Simulation summary

ordered Mg0.5Zn0.5Sc2O4 (R3m, no. 160), V_{Sc}⁰ (6-fold site), 28 atoms per supercell; r2SCAN; net spin magnetic moment per cell 3 μ_B; highest spin magnetic moment among all atomic sites 0.776 μ_B
InRh4Ca2Sb3 (C222, no. 21), Pb_{Sb} (4-fold site), on 1 of 9 sublattice sites; r2SCAN; energy of substitution 0.94 eV
Nb2NiS6 (C2/m, no. 12), ultrathin sheet, 1 layer thick; r2SCAN+rVV10; cleavage energy Ecl 0.35 J m-2
Mn2Sn3Pb (Fmm2); PBEsol+DMFT; calculated bandgap 0.00 eV
NiCoGe4 (Fmmm, no. 69), Sn_{Ge}, on 1 of 16 sublattice sites; HSE06; DOS within ~0.4 eV of EF 0.262 states/eV per atom
MoTi2Ge2Si4 (001) (C222, no. 21), film 19.6 angstroms in thickness; HSE06 (remark: doubtful: it includes the strain energy of another functional's geometry); surface formation energy 2.29 J m-2
SnAg2Au9 (P4/mmm, no. 123), Sn_{Ag}⁰, 24 atoms per supercell; HSEsol; DOS within ~0.4 eV of EF 0.275 states/eV per atom
ordered Ba0.375Sr0.625TiO3 (P4/mmm, no. 123), V_{Sr}⁰ (site 4 of 4), pure-element reservoirs, 40-atom supercell; PBEsol; formation energy 8.89 eV
La8As3P3N (R-3m), neutral P vacancy, 30-atom cell, from the pure elements; PET-OMat-S (machine-learned potential); formation energy 3.46 eV
ordered In0.5Ga0.375Al0.125Sb (Cm, no. 8), In_{Ga}⁰ (site 2 of 3), 32 atoms per supercell; HSE06; calculated widest DOS gap near the Fermi level EF 0.332 eV; calculated energy of the lowest unoccupied state relative to the highest occupied state 0.332 eV
Au2Nb3 (I4/mmm, no. 139); LAK; DOS within ~0.4 eV of EF 0.645 states/eV per atom
In3NP2 (Cmc21), (110) surface, 11.5 Å film; HSE06; calculated bandgap 1.46 eV
AgCoY2 (110) (P4/mmm, no. 123), film 4.7 angstroms in thickness; LDA+SOC; workfunction 3.06 eV
Au4Pd3Y (C2/m, no. 12); PBEsol; DOS within ~0.4 eV of EF 0.496 states/eV per atom
FeCaPN (P4/nmm, no. 129); PBEsol; E_form -1.10 eV atom⁻¹
Nb2TiGe6 (C222, no. 21); MACE-MPA-0 (machine-learned potential) (remark: without LO-TO splitting); highest optical phonon frequency at Γ 270 1/cm